First-principles data

Compound  Symmetry  Functional  Calculated bandgap [eV]
VRu₃Si₂  P-3m1  r²SCAN  0.00
Cu₂V₆O₁₅  C2/m  r²SCAN  0.00
TeF₄  P2₁2₁2₁  HSE  5.88
Th₃Ni₃Bi₄  R3m  HSE  0.00